Task: estimate the harmonic transition-state theory on optB88-vdW//rev-vdW-DF2 result for MoO2Cl2* + SiI3* → MoO2Cl* + SiClI3* on the Si-terminated hexagonal MoSi2(10-11) surface (remark: the same calculation in rev-vdW-DF2 missed its lab check on barriers; a lower path, on which other bonds change too, may exist).
Answer: 300 °C reverse rate constant per site at unit coverages, log10(k/s⁻¹) 1.3